{"compound": "Ti2Zn2C", "space_group": "R-3m", "method": "r2SCAN", "remark": "metallic, and in good metals electrons carry most of the heat", "Pugh's ductility index (B/G)": 3.07, "longitudinal wave speed cL [km s⁻¹]": 5.37, "shear-wave speed cs [km s⁻¹]": 2.56, "mean sound speed [km s⁻¹]": 2.88, "Debye temperature [K]": 356, "minimum lattice thermal conductivity [W/(m·K)]": 1.0}
{"compound": "Zr2CN", "space_group": "C2/c", "method": "r2SCAN", "L*": 55, "CIELAB a*": 18, "yellowness (b*)": 4, "chroma C*": 19}
{"compound": "V2Ni9As", "space_group": "P4/mmm", "method": "r2SCAN", "energy width ΔE of the hyperbolic window [eV]": 0.00, "interband ε2 averaged over 800–2500 nm": 56}
{"compound": "Ba6PtAu", "space_group": "P-31c", "method": "r2SCAN", "bulk elastic modulus [GPa]": 14}
{"compound": "CsRbPb2Bi2", "space_group": "Imm2", "method": "r²SCAN shifted to the HSE06 gap with spin–orbit coupling", "long-wavelength index of refraction": 4.28, "high-frequency dielectric constant": 18.3, "refractive index at 589 nm": 2.91, "long-wavelength birefringence": 0.371, "birefringence at a wavelength of 589 nm": 0.530, "photon energy at which the direct absorption coefficient reaches 1 μm⁻¹ [eV]": 0.79}
{"compound": "CsNaPuF6", "space_group": "P-31c", "method": "r²SCAN+U", "mean Cs Bader volume [Å3]": 38.3, "mean Na Bader volume [Å3]": 8.3, "mean Pu Bader volume [Å3]": 16.8, "mean F Bader volume [Å3]": 18.8}
{"compound": "Eu8In3", "space_group": "P-1", "system": "151Eu nuclear gamma resonance (NGR) spectrum", "method": "r2SCAN", "mean isomer shift δ with respect to EuF3 [mm/s]": -6.8}
{"compound": "Pt6Zn8Ga", "space_group": "R-3", "method": "r2SCAN", "energy width ΔE of the hyperbolic window [eV]": 0.00, "interband ε2 averaged over 800–2500 nm": 39}
{"compound": "La2Zn3Si", "space_group": "Fmmm", "method": "r2SCAN", "minimum Zn–Si interatomic distance [Å]": 2.50, "minimum La–Zn interatomic distance [Å]": 3.24}
{"compound": "LaY2Pt4", "space_group": "Immm", "method": "r2SCAN", "heat of formation [eV/atom]": -1.3}
{"compound": "C12H10N2", "space_group": "Pc", "method": "r²SCAN+rVV10", "DOS effective mass md* of the conduction band [mₑ]": 2.0, "effective density of states at the conduction band edge at room temperature [cm^-3]": 7.2e+19, "spacing of the two lowest CBs [eV]": 0.00, "mh [mₑ]": 4.5, "density-of-states mass md* for holes [mₑ]": 4.3, "effective density of states for holes at room temperature [cm^-3]": 2.2e+20}
{"compound": "BaPd2P4", "space_group": "I4/mmm", "method": "r2SCAN", "imaginary part of the dielectric constant due to interband transitions at 0.5 eV": 33, "imaginary part of the dielectric constant due to interband transitions at 0.75 eV": 18, "imaginary part of the dielectric constant due to interband transitions at 1 eV": 14, "imaginary part of the dielectric constant due to interband transitions at 1.25 eV": 15, "imaginary part of the dielectric constant due to interband transitions at 1.5 eV": 12, "imaginary part of the dielectric constant due to interband transitions at 2 eV": 11}